Relaxed structures from a DFT study of these cases:
- an O vacancy with added NH near the interface of amorphous Al2O3 on amorphous SiO2
- an O vacancy near the interface of amorphous Al2O3 on amorphous SiO2

They can include metastable forms and reference structures, such as a clean host or a free molecule. Learned potentials proposed many of the starting structures, and made any amorphous part.

A periodic cell (Al52HNO147Si35, charge +3, net moment 1 μB), relaxed in HSE06:
236
Lattice="11 0 0 0 11 0 0 0 24.3453" pbc="T T T"
Al 5.447 1.073 0.067
Al 2.495 2.84 0.092
O 0.949 2.022 0.277
Si 7.066 7.465 0.284
O 3.973 8.944 0.262
O 3.065 6.07 0.391
O 4.105 2.145 0.475
Si 8.868 5.244 0.478
Al 5.984 4.853 0.614
O 2.16 10.572 0.642
Al 0.479 0.39 0.859
Al 10.533 2.929 0.866
O 7.639 4.427 1.229
O 6.024 6.586 1.23
Al 9.87 7.803 1.15
O 8.1 8.349 1.23
O 9.71 1.449 1.304
Al 3.71 10.284 1.496
O 1.819 8.102 1.556
O 5.185 0.24 1.693
O 9.536 6.111 1.724
O 2.574 3.506 1.782
Al 2.403 6.463 1.918
Al 4.166 2.911 2.143
O 5.413 4.095 2.088
O 10.89 3.643 2.454
Al 8.566 1.29 2.6
O 10.525 8.533 2.555
O 0.535 10.917 2.607
Al 7.503 9.11 2.804
Al 1.252 9.267 2.793
O 7.563 10.858 2.798
Al 5.424 6.811 2.95
Al 7.098 4.133 3.017
O 1.254 5.615 3.004
O 7.122 2.286 3.073
Al 10.298 5.22 3.074
O 5.96 8.427 3.121
O 3.053 9.977 3.098
Al 5.96 0.872 3.219
Al 1.533 3.749 3.175
O 3.668 6.592 3.239
O 4.386 1.965 3.626
O 8.709 4.463 3.781
Al 0.281 0.919 3.995
O 6.245 5.568 3.986
O 9.585 1.454 4.063
O 1.526 2.123 4.079
O 8.491 8.417 4.096
Al 10.262 8.007 4.279
O 2.827 4.11 4.399
O 1.014 8.59 4.422
O 10.233 6.27 4.514
Al 3.852 10.365 4.598
O 5.561 10.809 4.619
Al 2.981 5.808 4.719
Al 3.127 2.391 4.972
Al 9.1 5.186 5.439
Al 9.35 2.433 5.505
O 0.258 10.909 5.499
O 3.021 0.597 5.597
O 10.666 3.6 5.63
Al 7.681 8.179 5.639
O 3.515 8.898 5.571
Al 6.11 5.917 5.767
O 4.262 5.763 5.944
Al 1.839 8.431 5.907
O 7.904 6.418 5.979
O 1.893 6.675 6.119
O 5.986 7.72 6.105
O 7.976 9.936 6.133
Al 6.519 10.992 6.132
O 8.302 3.683 6.205
O 10.086 8.469 6.198
O 6.564 1.647 6.405
Al 9.706 10.39 6.435
Al 1.626 0.211 6.568
O 3.35 3.056 6.735
O 9.498 1.201 6.771
Al 4.682 8.599 6.822
Al 6.974 3.106 7.125
O 5.994 4.574 7.08
O 9.963 5.586 7.167
O 5.604 10.019 7.22
Al 10.723 4.004 7.305
Al 4.232 4.562 7.306
O 1.718 9.576 7.353
Al 10.076 7.297 7.505
O 1.222 1.467 7.725
Al 1.788 6.022 7.755
O 1.325 4.338 7.899
O 10.074 10.393 8.227
Al 10.495 1.209 8.333
Al 2.355 2.86 8.252
H 8.858 5.243 8.32
O 3.333 5.854 8.532
O 0.56 7.088 8.544
O 4.037 8.749 8.501
O 10.006 2.962 8.577
O 8.854 7.916 8.665
O 7.147 2.943 8.922
O 4.173 3.649 9.011
Al 2.512 9.462 8.965
Al 5.722 9.629 8.951
O 8.382 5.195 9.185
O 7.327 10.427 9.249
Al 8.868 9.633 9.259
Al 7.693 6.833 9.48
O 5.1 0.21 9.613
O 6.266 7.93 9.623
Al 8.757 3.337 9.785
Al 5.765 3.631 9.769
O 2.525 10.925 9.911
O 1.787 2.729 9.963
O 10.926 0.923 10.229
Al 3.873 5.286 10.175
Al 6.699 0.782 10.327
O 5.693 5.308 10.336
Al 0.562 7.272 10.309
O 1.946 8.354 10.337
O 8.437 1.532 10.568
Al 1.652 1.185 10.836
O 9.285 10.002 10.894
N 1.129 5.587 10.986
Al 4.141 10.941 11.046
O 5.897 2.466 11.097
O 10.029 3.898 11.077
O 4.003 6.87 11.12
Si 9.626 0.519 11.164
Al 0.926 3.711 11.154
O 7.741 6.782 11.228
Al 5.863 7.072 11.255
O 10.213 7.547 11.259
O 3.285 4.257 11.564
Si 3.044 8.093 11.586
O 3.903 9.379 11.719
O 5.958 0.047 11.836
O 3.102 1.017 12.01
O 7.738 3.901 12.035
Si 8.989 7.173 12.221
O 0.873 2.323 12.315
O 1.003 5.334 12.324
Si 6.453 3.041 12.546
Si 9.246 4.28 12.502
O 9.883 0.792 12.719
O 2.118 7.633 12.827
O 5.966 7.843 12.812
O 9.35 5.784 12.977
Si 3.734 4.112 13.125
O 5.363 4.042 13.185
O 8.522 8.256 13.281
Si 6.155 0.334 13.429
O 6.902 1.801 13.467
Si 10.694 1.983 13.455
O 9.817 3.323 13.629
Si 1.781 6.263 13.601
Si 3.268 1.187 13.653
O 3.185 2.787 13.877
O 3.086 5.386 13.914
Si 7.003 8.474 13.874
O 4.695 0.588 14.058
O 6.888 10.097 14.094
O 2.156 0.288 14.361
O 0.664 6.385 14.681
O 0.084 1.582 14.931
O 6.887 7.78 15.3
Si 1.134 0.548 15.611
O 0.415 10.226 16.108
Si 0.033 6.438 16.204
O 9.833 5.374 16.359
O 10.454 7.915 16.448
O 1.943 1.255 16.77
Si 6.859 7.808 16.92
O 1.256 6.083 17.155
Si 10.774 9.275 17.262
O 5.444 7.183 17.353
O 7.112 9.37 17.368
O 8.189 1.138 17.548
O 7.873 6.687 17.473
Si 8.876 5.453 17.692
O 1.665 3.587 17.761
O 8.227 3.958 17.864
O 3.172 8.084 17.922
O 9.504 9.952 17.946
Si 8.022 10.558 18.072
Si 1.912 2.059 18.163
Si 1.915 5.099 18.25
O 3.485 5.491 18.263
Si 4.234 6.936 18.356
Si 8.058 2.475 18.532
O 0.765 8.961 18.472
O 3.343 1.899 18.887
O 9.806 5.976 18.911
Si 2.273 8.882 18.989
O 2.854 10.357 19.141
O 0.812 1.387 19.169
O 6.58 2.254 19.181
O 7.406 10.771 19.566
O 1.167 5.24 19.677
O 9.129 2.392 19.768
Si 3.428 0.64 19.908
O 4.694 7.114 19.907
Si 6.423 0.945 20.14
Si 10.704 5.682 20.23
O 4.943 0.359 20.253
O 2.352 8.065 20.378
Si 0.864 1.224 20.806
O 9.787 4.631 21.031
Si 9.722 3.051 21.137
Si 3.672 7.485 21.115
O 2.434 0.964 21.171
O 10.978 6.805 21.321
O 0.255 2.59 21.391
O 10.957 0.078 21.479
O 6.734 1.406 21.631
O 4.319 8.692 21.981
O 3.379 6.245 22.078
O 9.841 8.885 22.147
O 8.837 2.659 22.428
Si 10.964 7.792 22.569
Si 10.041 10.394 22.634
O 8.612 0.093 22.84
Si 7.807 1.483 22.805
O 1.437 8.39 22.88
O 2.579 3.996 23.211
Si 4.98 9.242 23.307
O 5.139 10.809 23.316
Si 3.512 5.291 23.371
O 5.072 4.846 23.552
O 6.348 8.423 23.609
O 7.944 6.279 23.936
O 10.475 7.227 24.013
O 10.713 10.3 24.113
O 7 1.772 24.181
O 9.925 4.231 24.266
Al 2.151 8.877 24.322

A periodic cell (Al52HNO147Si35, charge +4), relaxed in HSE06:
236
Lattice="11 0 0 0 11 0 0 0 24.3453" pbc="T T T"
Al 5.501 1.01 0.066
Al 2.556 2.813 0.095
O 1.029 1.973 0.323
Si 7.11 7.393 0.32
O 4.027 8.872 0.251
O 3.199 6.011 0.413
O 4.138 2.059 0.491
Si 8.862 5.121 0.453
Al 6.013 4.82 0.634
O 2.181 10.47 0.621
Al 0.545 0.325 0.852
Al 10.614 2.875 0.892
Al 9.935 7.674 1.109
O 7.647 4.326 1.244
O 9.766 1.426 1.344
O 8.163 8.25 1.268
O 6.092 6.566 1.351
O 1.896 7.97 1.531
Al 3.723 10.224 1.46
O 5.225 0.116 1.665
O 9.546 6.002 1.69
O 2.626 3.469 1.806
Al 2.603 6.404 1.973
O 5.419 4.021 2.077
Al 4.194 2.814 2.152
O 10.993 3.692 2.441
O 10.611 8.355 2.512
Al 8.562 1.181 2.562
O 0.562 10.771 2.583
Al 1.302 9.128 2.758
O 7.594 10.715 2.805
Al 7.764 8.992 2.87
O 7.092 2.128 3.038
Al 7.051 3.944 3.021
Al 10.118 5.06 3.071
Al 5.577 6.621 3.099
O 3.095 9.813 3.051
Al 5.935 0.711 3.217
Al 1.605 3.697 3.227
O 1.594 5.579 3.239
O 3.843 6.569 3.319
O 4.388 1.81 3.601
O 6.44 8.055 3.657
O 8.656 4.307 3.772
Al 0.277 0.763 3.968
O 9.596 1.342 4.016
O 1.497 2.005 4.014
O 6.188 5.265 4.099
O 8.762 8.431 4.189
Al 10.401 7.839 4.278
O 1.09 8.446 4.385
O 2.913 3.912 4.502
O 10.238 6.095 4.478
O 5.494 10.55 4.524
Al 3.776 10.12 4.619
Al 2.897 5.692 4.674
Al 3.085 2.137 4.903
Al 7.406 8.005 5.332
Al 9.05 5.08 5.439
O 2.924 0.394 5.531
Al 9.385 2.286 5.468
O 0.207 10.769 5.49
O 10.681 3.454 5.639
O 3.369 8.72 5.639
O 7.816 6.303 5.839
Al 6.051 5.728 5.853
O 4.184 5.539 6.027
Al 1.601 8.303 6.022
Al 6.485 10.771 6.017
O 6.542 1.452 6.096
O 7.894 9.68 6.099
O 8.311 3.533 6.164
O 1.855 6.551 6.227
O 5.86 7.488 6.278
O 10.385 8.305 6.284
Al 9.646 10.172 6.402
Al 1.565 0.067 6.585
O 9.392 1.043 6.73
O 3.28 2.656 6.764
Al 4.558 8.464 6.872
Al 7.041 2.766 6.988
Al 4.19 4.115 7.016
O 5.966 4.207 7.099
O 5.439 9.955 7.104
O 9.84 5.469 7.159
Al 10.637 3.899 7.3
O 1.657 9.493 7.447
Al 9.917 7.196 7.595
O 1.09 1.326 7.722
Al 1.611 5.951 7.848
O 1.279 4.222 7.859
Al 2.185 2.711 8.217
O 9.914 10.228 8.207
Al 10.356 1.038 8.306
H 8.731 5.145 8.362
O 9.942 2.842 8.582
O 0.337 6.944 8.639
O 8.561 7.758 8.615
O 4.002 8.694 8.558
O 7.082 2.631 8.784
O 4.025 4.008 8.836
Al 5.629 9.789 8.846
Al 2.457 9.353 9.039
O 7.243 10.637 8.985
Al 5.805 3.859 9.22
O 8.215 5.029 9.195
Al 8.589 9.514 9.172
O 2.571 6.187 9.26
O 4.983 0.359 9.473
Al 7.337 6.699 9.544
O 5.787 5.588 9.668
O 6.288 8.32 9.749
Al 8.686 3.276 9.797
O 2.486 10.841 9.948
Al 6.628 1.032 10.02
O 1.778 2.611 9.968
Al 3.999 5.623 10.045
O 10.831 0.772 10.211
Al 0.864 6.923 10.34
O 1.98 8.32 10.505
O 8.394 1.55 10.569
O 5.734 2.804 10.758
O 9.017 9.918 10.813
Al 1.56 1.048 10.851
Al 4.149 0.02 10.979
O 10.027 3.977 11.002
Si 9.486 0.398 11.117
Al 0.741 3.516 11.056
O 10.405 7.243 11.249
O 4.308 6.98 11.261
O 7.67 6.999 11.269
Al 5.934 7.91 11.445
N 1.559 5.191 11.477
O 3.016 4.743 11.582
Si 3.172 8.117 11.648
O 4.133 9.377 11.592
O 5.95 0.297 11.66
O 7.717 4 11.709
O 3.048 0.979 12.008
Si 6.319 3.293 12.199
Si 9.07 7.204 12.166
O 0.751 2.214 12.268
Si 9.172 4.312 12.416
O 9.788 0.65 12.673
O 5.262 4.375 12.801
O 1.06 5.285 12.756
O 2.327 7.666 12.938
O 9.201 5.78 12.979
O 6.129 8.351 13.054
O 6.721 2.139 13.234
Si 3.694 4.336 13.178
O 8.756 8.373 13.226
Si 6.222 0.571 13.26
Si 10.54 1.887 13.394
O 9.623 3.216 13.47
Si 3.317 1.252 13.622
O 3.277 2.888 13.709
Si 1.838 6.386 13.8
Si 7.353 8.865 13.95
O 7.231 10.524 13.927
O 4.76 0.633 13.959
O 3.167 5.505 14.142
O 2.222 0.46 14.451
O 0.701 6.7 14.813
O 10.983 1.546 14.864
O 7.262 8.235 15.402
Si 1.109 0.658 15.639
O 0.495 10.297 16.171
Si 10.988 6.644 16.296
O 9.812 5.542 16.366
O 10.344 8.087 16.578
O 1.795 1.466 16.798
Si 6.968 8.041 16.989
O 1.214 6.298 17.246
O 5.489 7.435 17.234
Si 10.795 9.426 17.362
O 8.17 1.315 17.63
O 7.874 6.837 17.564
O 7.17 9.552 17.576
O 1.737 3.783 17.737
Si 8.858 5.574 17.709
O 8.164 4.104 17.858
O 3.261 8.332 17.958
O 3.525 5.71 18.144
O 9.588 10.209 18.054
Si 1.891 2.258 18.192
Si 1.966 5.288 18.248
Si 8.083 10.758 18.211
Si 4.309 7.136 18.281
O 0.786 9.012 18.541
Si 8.027 2.655 18.596
O 3.341 2.002 18.847
O 9.835 5.985 18.925
Si 2.295 8.992 19.066
O 0.8 1.677 19.257
O 6.572 2.429 19.296
O 2.728 10.502 19.313
O 1.258 5.356 19.703
O 7.485 10.985 19.709
O 9.129 2.619 19.802
O 4.79 7.168 19.843
Si 3.414 0.804 19.939
O 4.935 0.465 20.209
Si 6.402 1.096 20.218
Si 10.776 5.781 20.223
O 2.441 8.075 20.387
Si 0.875 1.354 20.868
O 9.95 4.761 21.142
Si 3.771 7.465 21.075
O 2.472 1.239 21.213
Si 9.671 3.204 21.218
O 10.982 7.012 21.195
O 0.127 0.035 21.421
O 0.097 2.546 21.617
O 6.598 1.491 21.753
O 4.423 8.645 21.972
O 3.475 6.228 22.058
O 9.794 8.979 22.165
O 8.599 2.957 22.405
Si 10.928 7.87 22.526
Si 10.105 10.496 22.57
O 8.763 0.366 22.674
Si 7.788 1.627 22.81
O 1.412 8.403 22.887
O 2.663 3.976 23.22
Si 5.047 9.188 23.309
O 5.193 10.752 23.317
Si 3.605 5.268 23.354
O 5.169 4.837 23.535
O 6.406 8.371 23.666
O 10.427 7.182 23.917
O 7.915 6.171 23.956
O 10.702 10.366 24.071
O 7.06 1.724 24.261
O 9.959 4.136 24.275
Al 2.216 8.766 24.306

A periodic cell (Al52HNO147Si35, charge +6), relaxed in HSE06:
236
Lattice="11 0 0 0 11 0 0 0 24.3453" pbc="T T T"
Al 5.546 1.008 0.026
Al 2.598 2.792 0.073
Si 7.142 7.399 0.248
O 4.047 8.845 0.205
O 1.072 1.957 0.293
Si 8.926 5.154 0.406
O 3.259 5.98 0.393
O 4.178 2.044 0.466
Al 6.089 4.82 0.589
O 2.184 10.426 0.599
Al 0.556 0.316 0.804
Al 10.671 2.881 0.846
Al 9.981 7.691 1.015
O 8.209 8.254 1.192
O 9.805 1.439 1.286
O 7.729 4.344 1.26
O 6.132 6.581 1.293
Al 3.763 10.223 1.387
O 1.925 7.958 1.498
O 5.254 0.121 1.654
O 9.558 6.025 1.687
O 2.67 3.426 1.821
Al 2.669 6.418 1.923
O 5.475 4.009 2.038
Al 4.255 2.793 2.113
O 0.039 3.692 2.43
O 10.631 8.433 2.403
Al 8.581 1.197 2.475
O 0.621 10.835 2.559
Al 1.361 9.188 2.665
O 7.616 10.739 2.749
Al 7.847 9.027 2.781
Al 7.073 3.944 2.981
Al 10.099 5.019 3.023
Al 5.648 6.68 3.018
O 3.144 9.855 3.01
O 7.13 2.132 3.069
Al 5.979 0.696 3.194
Al 1.662 3.728 3.228
O 1.696 5.581 3.22
O 3.92 6.622 3.255
O 4.433 1.825 3.602
O 6.544 8.091 3.598
Al 0.318 0.82 3.932
O 9.628 1.372 3.945
O 8.695 4.171 3.888
O 6.296 5.337 4.017
O 1.529 2.075 4.084
Al 10.442 7.898 4.124
O 8.844 8.594 4.174
O 1.117 8.483 4.291
O 10.239 6.155 4.354
O 3.013 3.963 4.584
Al 2.968 5.764 4.59
Al 3.796 10.16 4.586
O 5.522 10.597 4.581
Al 3.151 2.175 4.896
Al 9.345 2.442 5.285
Al 7.485 8.085 5.266
Al 9.168 5.162 5.409
O 0.262 10.799 5.439
O 2.995 0.451 5.562
O 10.642 3.645 5.556
O 3.387 8.722 5.565
Al 6.143 5.785 5.752
O 7.944 6.37 5.827
Al 1.615 8.325 5.928
O 4.213 5.815 5.971
O 1.787 6.547 6.102
O 7.872 9.742 6.142
Al 6.407 10.785 6.12
O 5.988 7.549 6.196
O 10.443 8.402 6.232
O 6.58 1.457 6.347
Al 9.651 10.294 6.277
O 8.49 3.648 6.474
Al 1.596 0.082 6.556
O 9.468 1.177 6.606
O 5.928 4.257 6.796
Al 4.543 8.27 6.77
O 3.288 2.807 6.924
Al 4.152 4.332 6.911
Al 7.021 2.9 7.074
O 10.095 5.653 7.133
O 5.281 9.853 7.21
Al 10.325 3.779 7.269
Al 0.932 5.832 7.397
O 1.752 9.493 7.387
Al 9.924 7.436 7.573
O 1.042 1.314 7.685
O 1.039 4.178 7.873
O 9.933 10.299 8.111
Al 2.015 2.727 8.157
Al 10.319 1.072 8.253
O 3.731 7.859 8.391
H 9.035 5.316 8.545
O 0.441 7.102 8.594
O 8.604 7.919 8.635
O 9.853 2.807 8.676
O 4.049 4.721 8.728
Al 5.825 10.005 8.837
O 6.966 2.933 8.901
O 7.334 10.87 8.92
Al 2.43 9.162 8.975
Al 8.637 9.683 9.134
O 8.502 5.205 9.345
Al 4.386 6.449 9.335
Al 5.644 4.083 9.442
O 6.059 5.832 9.412
O 5.005 0.438 9.494
Al 7.534 6.803 9.576
O 6.186 8.506 9.712
O 1.796 2.532 9.932
Al 8.646 3.372 9.898
O 2.525 10.682 9.885
Al 6.604 1.185 10.102
O 10.801 0.782 10.217
Al 0.595 7.061 10.373
O 1.633 5.606 10.535
O 1.989 8.202 10.475
O 8.339 1.65 10.619
Al 1.582 0.931 10.797
O 8.952 10.017 10.797
O 5.604 2.991 10.894
Al 0.682 3.337 11.041
Al 4.168 10.976 10.989
Si 9.441 0.482 11.15
O 10.024 3.957 11.079
O 4.328 6.951 11.053
O 10.209 7.45 11.241
O 7.583 7.157 11.295
Al 5.896 8.091 11.442
O 4.169 9.286 11.506
Si 3.19 8.015 11.623
O 5.947 0.323 11.666
N 1.711 4.803 11.658
O 7.688 4.042 11.807
O 3.045 4.583 11.898
O 3.019 0.888 11.993
Si 8.957 7.294 12.249
O 0.736 2.101 12.285
Si 6.272 3.368 12.359
Si 9.178 4.337 12.495
O 9.686 0.703 12.709
O 1.053 5.405 12.692
O 9.174 5.841 12.962
O 2.501 7.594 12.987
O 5.254 4.362 13.121
O 6.065 8.408 13.085
Si 6.193 0.57 13.3
O 6.69 2.129 13.275
O 8.684 8.436 13.315
Si 10.532 1.873 13.449
O 9.678 3.258 13.538
Si 3.674 4.227 13.453
Si 3.257 1.13 13.65
O 4.713 0.522 13.933
O 3.257 2.744 13.871
Si 1.859 6.369 13.865
Si 7.269 8.896 14.038
O 7.201 10.548 13.984
O 2.147 0.3 14.414
O 3.048 5.39 14.368
O 0.633 6.763 14.743
O 10.989 1.51 14.901
O 7.186 8.231 15.457
Si 1.092 0.564 15.658
O 0.414 10.243 16.193
O 9.752 5.513 16.296
Si 10.951 6.596 16.261
O 10.329 8.021 16.635
O 1.869 1.35 16.773
O 1.21 6.144 17.116
Si 6.919 7.989 17.051
O 5.445 7.361 17.224
Si 10.754 9.373 17.411
O 7.841 6.776 17.573
O 8.123 1.245 17.654
O 1.677 3.659 17.735
Si 8.829 5.509 17.671
O 7.114 9.487 17.664
O 8.146 4.035 17.82
O 3.168 8.173 17.922
O 3.515 5.576 18.075
O 9.538 10.136 18.101
Si 1.894 2.14 18.183
Si 1.949 5.178 18.18
Si 4.258 7.017 18.247
Si 8.042 10.701 18.27
Si 8.012 2.604 18.598
O 0.771 9.007 18.58
O 3.337 1.945 18.868
O 9.838 5.89 18.869
Si 2.296 8.928 19.046
O 0.8 1.502 19.218
O 2.847 10.411 19.219
O 6.577 2.407 19.343
O 1.271 5.342 19.639
O 9.141 2.58 19.783
O 4.748 7.075 19.803
O 7.484 10.961 19.778
Si 3.432 0.72 19.93
Si 10.783 5.727 20.165
O 4.947 0.448 20.285
Si 6.407 1.084 20.276
O 2.437 8.061 20.4
Si 0.865 1.223 20.839
Si 3.773 7.43 21.047
O 10.01 4.701 21.125
O 10.954 6.989 21.114
O 2.452 1.078 21.196
Si 9.717 3.145 21.189
O 0.091 10.935 21.437
O 0.136 2.46 21.562
O 6.614 1.492 21.817
O 4.45 8.621 21.921
O 3.494 6.213 22.058
O 9.746 8.885 22.225
O 8.685 2.894 22.418
Si 10.906 7.774 22.484
Si 10.081 10.406 22.593
O 8.75 0.288 22.722
Si 7.838 1.596 22.837
O 1.372 8.325 22.887
O 2.695 3.954 23.207
Si 3.651 5.237 23.328
Si 5.063 9.174 23.254
O 5.177 10.74 23.316
O 5.213 4.797 23.51
O 6.439 8.384 23.607
O 7.906 6.133 23.913
O 10.412 7.023 23.865
O 10.691 10.281 24.104
O 7.122 1.704 24.308
O 10.021 4.155 24.259
Al 2.238 8.73 24.253

A periodic cell (Al52HNO147Si35, charge +6), relaxed in HSE06:
236
Lattice="11 0 0 0 11 0 0 0 24.3453" pbc="T T T"
Al 5.478 1.005 0.112
Al 2.532 2.805 0.124
O 0.998 1.973 0.305
Si 7.091 7.374 0.344
O 4.034 8.915 0.25
O 3.123 6.002 0.4
O 4.112 2.054 0.502
Si 8.825 5.086 0.477
O 2.169 10.482 0.621
Al 5.973 4.807 0.671
Al 0.519 0.326 0.867
Al 10.579 2.854 0.908
Al 9.895 7.653 1.162
O 9.737 1.387 1.323
O 7.608 4.313 1.252
O 8.137 8.23 1.294
O 6.056 6.551 1.355
O 1.894 7.972 1.533
Al 3.697 10.237 1.507
O 5.21 0.114 1.678
O 9.576 5.961 1.666
O 2.6 3.476 1.801
Al 2.555 6.387 1.999
O 5.387 4.006 2.096
Al 4.159 2.81 2.19
O 10.967 3.664 2.433
O 10.608 8.329 2.535
Al 8.555 1.164 2.588
O 0.534 10.751 2.579
Al 1.283 9.109 2.79
O 7.573 10.708 2.803
Al 7.718 8.985 2.901
O 7.083 2.123 3.031
Al 7.038 3.938 3.058
Al 10.146 5.059 3.095
Al 5.543 6.607 3.128
O 3.068 9.807 3.076
Al 1.575 3.669 3.238
O 1.528 5.555 3.23
Al 5.923 0.714 3.25
O 3.802 6.533 3.317
O 4.37 1.794 3.614
O 6.398 8.045 3.664
O 8.653 4.318 3.757
Al 0.271 0.737 3.986
O 9.598 1.335 4.016
O 1.493 1.977 3.997
O 6.167 5.25 4.106
O 8.733 8.399 4.183
Al 10.379 7.834 4.335
O 1.081 8.427 4.404
O 2.889 3.897 4.483
O 10.229 6.088 4.499
O 5.483 10.536 4.528
Al 3.769 10.106 4.648
Al 2.868 5.671 4.708
Al 3.066 2.123 4.927
Al 9.037 5.067 5.447
Al 7.392 7.985 5.356
O 2.904 0.378 5.541
Al 9.384 2.264 5.483
O 0.195 10.747 5.495
O 10.68 3.435 5.635
O 3.373 8.692 5.644
O 7.801 6.283 5.84
Al 6.041 5.705 5.872
O 4.171 5.511 6.028
Al 1.619 8.281 6.034
Al 6.479 10.76 6.028
O 6.542 1.444 6.064
O 8.299 3.513 6.145
O 7.883 9.664 6.095
O 1.847 6.524 6.218
O 5.849 7.465 6.29
O 10.349 8.289 6.281
Al 9.63 10.156 6.423
Al 1.548 0.044 6.601
O 9.382 1.022 6.738
O 3.271 2.647 6.76
Al 4.556 8.446 6.889
Al 7.034 2.747 6.985
Al 4.189 4.099 7.035
O 5.965 4.193 7.095
O 5.427 9.944 7.104
O 9.83 5.45 7.159
Al 10.636 3.885 7.3
O 1.651 9.466 7.449
Al 9.906 7.177 7.604
O 1.08 1.31 7.726
O 1.278 4.206 7.853
Al 1.608 5.931 7.851
Al 2.177 2.693 8.22
O 9.911 10.21 8.219
Al 10.347 1.023 8.321
H 8.717 5.124 8.364
O 9.936 2.829 8.578
O 0.337 6.933 8.63
O 8.554 7.742 8.62
O 3.998 8.681 8.567
O 7.074 2.612 8.778
O 4.027 3.995 8.843
Al 5.63 9.784 8.848
Al 2.453 9.34 9.045
O 7.245 10.631 8.974
Al 5.81 3.85 9.231
O 8.206 5.011 9.2
Al 8.581 9.497 9.186
O 2.566 6.174 9.263
O 4.986 0.358 9.464
Al 7.331 6.687 9.55
O 5.783 5.583 9.665
O 6.291 8.318 9.749
Al 8.688 3.266 9.8
O 2.486 10.832 9.944
Al 6.632 1.028 10.01
O 1.774 2.602 9.967
Al 3.998 5.616 10.045
O 10.827 0.76 10.219
Al 0.863 6.915 10.334
O 1.977 8.312 10.509
O 8.394 1.545 10.569
Al 1.559 1.038 10.845
O 5.739 2.803 10.764
O 9.002 9.912 10.827
Al 4.153 0.017 10.966
O 10.029 3.969 11.005
Si 9.479 0.39 11.124
Al 0.742 3.508 11.055
O 10.404 7.238 11.242
O 4.306 6.972 11.263
O 7.667 6.996 11.274
Al 5.925 7.913 11.441
N 1.558 5.183 11.483
O 3.012 4.737 11.59
Si 3.176 8.116 11.642
O 4.145 9.371 11.58
O 5.956 0.292 11.653
O 7.72 4.002 11.717
O 3.059 0.985 11.992
Si 6.324 3.294 12.203
Si 9.071 7.197 12.159
O 0.754 2.208 12.272
Si 9.175 4.313 12.417
O 9.781 0.65 12.681
O 5.263 4.37 12.81
O 1.06 5.295 12.762
O 2.343 7.679 12.947
O 9.209 5.781 12.985
O 6.127 8.346 13.056
Si 6.226 0.574 13.248
O 6.726 2.138 13.238
Si 3.695 4.33 13.178
O 8.764 8.365 13.232
Si 10.538 1.89 13.386
O 9.63 3.222 13.481
Si 3.332 1.252 13.6
O 3.275 2.884 13.72
Si 1.855 6.391 13.784
Si 7.359 8.876 13.92
O 7.237 10.527 13.926
O 4.768 0.629 13.957
O 3.169 5.499 14.15
O 2.233 0.443 14.421
O 0.729 6.723 14.817
O 10.986 1.545 14.864
O 7.263 8.259 15.395
Si 1.13 0.659 15.593
O 0.526 10.303 16.171
Si 0.01 6.669 16.271
O 9.83 5.567 16.375
O 10.347 8.096 16.605
O 1.836 1.455 16.764
Si 6.968 8.072 16.959
O 1.211 6.332 17.266
O 5.488 7.47 17.259
Si 10.806 9.454 17.341
O 8.154 1.335 17.596
O 7.854 6.857 17.562
O 7.169 9.57 17.582
O 1.737 3.796 17.704
Si 8.861 5.608 17.686
O 8.17 4.136 17.848
O 3.231 8.282 17.963
O 9.596 10.243 18.036
Si 1.912 2.268 18.128
Si 1.964 5.292 18.223
O 3.535 5.696 18.157
Si 8.091 10.775 18.181
Si 4.318 7.112 18.298
Si 8.025 2.678 18.539
O 0.778 9.06 18.561
O 3.347 2.026 18.835
O 9.792 6.014 18.952
Si 2.288 9.001 19.059
O 0.807 1.698 19.201
O 6.573 2.455 19.259
O 2.794 10.497 19.253
O 7.503 0.018 19.689
O 1.251 5.356 19.685
O 9.118 2.624 19.765
Si 3.427 0.817 19.903
O 4.776 7.181 19.861
O 4.946 0.484 20.208
Si 6.409 1.113 20.174
Si 10.783 5.8 20.205
O 2.437 8.105 20.4
Si 0.875 1.377 20.796
O 9.943 4.76 21.11
Si 3.774 7.488 21.105
O 2.452 1.194 21.171
Si 9.668 3.203 21.172
O 0.002 6.989 21.224
O 0.016 0.126 21.348
O 0.117 2.583 21.567
O 6.601 1.586 21.695
O 4.418 8.673 21.985
O 3.456 6.237 22.06
O 9.852 9.009 22.066
O 8.612 2.909 22.358
Si 10.956 7.896 22.527
Si 10.073 10.531 22.54
O 8.68 0.318 22.655
Si 7.752 1.611 22.818
O 1.448 8.399 22.882
O 2.656 3.962 23.213
Si 5.072 9.206 23.325
O 5.286 10.768 23.294
Si 3.585 5.274 23.358
O 5.142 4.844 23.55
O 6.403 8.343 23.662
O 10.403 7.3 23.92
O 7.928 6.172 23.971
O 10.725 10.411 23.994
O 7.017 1.762 24.234
O 9.889 4.081 24.247
Al 2.228 8.782 24.333
